Simulation summary

* Li4SrP2 in R-3m, P vacancy: r²SCAN with HSE06 band edges (remark: further charges may be stable) ε(+2/+1) − E_v 0.53 eV, E_c − ε(+2/+1) 1.12 eV, ε(+1/0) − E_v 1.62 eV, E_c − ε(+1/0) 0.03 eV